Calculated properties

Compound; Theory; Remark; Energy of the proposed path's top relative to the gas-phase reactant [eV]
the reaction BHF2* → BF2* + H* on Ir(100); RPBE//rev-vdW-DF2; "no saddle, as the path falls straight to the products; a reactant or product has no intact minimum"; -0.01